1. bare TiN(100) surface relative to an amorphous Si₃N₄ surface with NH₂ and NH densities of 4.3 and 4.3 nm⁻², initial uptake of SiH3(NSi2H6) with no inhibitor, P_prec = 10 Pa: transition-state theory on optB88-vdW//r2SCAN+rVV10 (no better than guessing on published processes) (remark: r2SCAN+rVV10 missed its lab check on sticking probabilities; first steps on ideal surfaces, not a film's selectivity; one patch of a glass that a learned potential made; the limits are for a further step that takes 1 s or no time; the slab has a lower form; this approach missed its lab check on selectivity; uptake on Si3N4 may be too low; uptake on TiN(100) may be too high) lower limit of log10 of the uptake rate on TiN(100) over that on Si₃N₄ at 250 °C 5.8, lower limit of log10 of the uptake rate on TiN(100) over that on Si₃N₄ at 350 °C 4.6